First-principles data

| crystal | symmetry | case | method | remark | result |
|---|---|---|---|---|---|
| δ-hafnium nitride | - | +2.4% uniaxial deformation along [111], cell otherwise fixed | LDA (VWN) | - | density of states within about 0.2 eV of the Fermi level 0.314 states/eV per atom; mean Fermi velocity 10.49 10⁵ m/s |
| tetragonal Co2RhAl3 | P4/mmm, tetragonal | - | mBEEF | - | density of states within about 0.2 eV of the Fermi level 0.285 states/eV per atom; spin polarisation near the Fermi level 42.19 %; largest spin moment on one atom 0.412 μB |
| rhombohedral HgBiAs | R3m, rhombohedral | - | TASK | - | density of states within about 0.2 eV of the Fermi level 0.176 states/eV per atom; mean Fermi velocity 7.285 10⁵ m/s |
| monoclinic ZrSnSi2CGe3 | Cm, monoclinic | - | r2SCAN | - | density of states within about 0.2 eV of the Fermi level 0.112 states/eV per atom |
| monoclinic PtGaF6 | C2/m, monoclinic | - | rVV10 | doubtful: the average over energy may be far from the value at the Fermi level itself, and can even change the other way | density of states within about 0.2 eV of the Fermi level 0.671 states/eV per atom |
| orthorhombic MoRhCu | Imm2, orthorhombic | - | LDA | - | density of states within about 0.2 eV of the Fermi level 0.647 states/eV per atom; mean Fermi velocity 4.473 10⁵ m/s; Drude plasma energy (mean over directions) 5.490 eV; resistivity times mean free path, ρλ (mean over directions) 8.611 10⁻¹⁶ Ω m² |
| tetragonal WMn2Pt | P4/mmm, tetragonal | +0.8% [110] uniaxial strain | PBEsol | - | density of states within about 0.2 eV of the Fermi level 0.791 states/eV per atom; mean Fermi velocity 3.740 10⁵ m/s; spin polarisation near the Fermi level -35.30 %; largest spin moment on one atom 1.165 μB; energy relative to the unstrained cell 1.022 meV/atom; uniaxial stress, positive in tension 3.121 GPa |
| hexagonal Ni3In2Ag | P6/mmm, hexagonal | - | r2SCAN | - | density of states within about 0.2 eV of the Fermi level 0.759 states/eV per atom; Drude plasma energy (mean over directions) 5.135 eV; Drude plasma energy (in the basal plane) 4.167 eV; Drude plasma energy (along c) 6.661 eV; resistivity times mean free path, ρλ (mean over directions) 9.681 10⁻¹⁶ Ω m²; resistivity times mean free path, ρλ (in the basal plane) 12.09 10⁻¹⁶ Ω m² |